DFT results

## ErPO4 [Cmcm]
DFT-r2SCAN results
density: 5.57 g/cm³
energy above competing phases: 106 meV/atom

## HfSb2 [I4/mcm]
DFT-r2SCAN results
density: 9.77 g/cm³
states at Fermi level: 0.14 per eV per atom

## Ba2YTaO6 [I4/m, tetragonal]
DFT-r2SCAN results
density: 7.05 g/cm³
energy above competing phases: -85 meV/atom
cohesive energy: 6.80 eV/atom

## AgTaS2 [R3m, rhombohedral]
DFT-r2SCAN results
density: 8.08 g/cm³
energy above competing phases: 69 meV/atom
cohesive energy: 5.03 eV/atom
states at Fermi level: 0.09 per eV per atom

## LiNb2O4 [Pmma, orthorhombic]
DFT-r2SCAN results
density: 5.43 g/cm³
energy above competing phases: 107 meV/atom
cohesive energy: 6.27 eV/atom
states at Fermi level: 0.23 per eV per atom

## CsMgF3 [P63/mmc]
DFT-r2SCAN results
density: 4.01 g/cm³
energy above competing phases: 24 meV/atom
cohesive energy: 4.49 eV/atom

## TiRhPdGa [F-43m, cubic]
DFT-r2SCAN results
density: 9.35 g/cm³
energy above competing phases: 60 meV/atom
cohesive energy: 5.02 eV/atom
states at Fermi level: 0.79 per eV per atom

## marcasite-type OsSb2, spin-restricted
r2SCAN+rVV10 results
density: 11.19 g/cm³
cohesive energy: 4.79 eV/atom
observed: OsSb2 (loellingite, Pnnm): density = 11.45 g/cm³

## TbNi2Sb2 [P4/nmm, tetragonal]
DFT-r2SCAN results
density: 9.00 g/cm³
energy above competing phases: 93 meV/atom
states at Fermi level: 0.39 per eV per atom

## IrI3 [Cmcm, orthorhombic], spin-restricted
r2SCAN+rVV10 results
density: 7.41 g/cm³
cohesive energy: 3.09 eV/atom
observed: IrI3 (monoclinic, C2/m): density = 7.4 g/cm³

## Li2CoO3 [C2/m, monoclinic]
r2SCAN+U results
density: 4.20 g/cm³
energy above competing phases: -10 meV/atom

## ScBr2 [P-3m1, trigonal]
r2SCAN+rVV10 results
density: 4.34 g/cm³
energy above competing phases: 41 meV/atom
cohesive energy: 4.13 eV/atom
states at Fermi level: 0.55 per eV per atom

## CrSI [F-43m, cubic]
r2SCAN+rVV10 results
density: 4.57 g/cm³
energy above competing phases: 64 meV/atom
cohesive energy: 3.57 eV/atom

## NaAlS2 [Pna21]
r2SCAN+rVV10 results
density: 2.13 g/cm³
energy above competing phases: 14 meV/atom
cohesive energy: 4.16 eV/atom

## InSnF3 [R3m, rhombohedral]
DFT-r2SCAN results
density: 4.04 g/cm³
energy above competing phases: 110 meV/atom
cohesive energy: 3.79 eV/atom

## ScRu2Si2 [I4/mmm, tetragonal]
DFT-r2SCAN results
density: 6.43 g/cm³
energy above competing phases: 12 meV/atom
cohesive energy: 6.03 eV/atom
states at Fermi level: 0.49 per eV per atom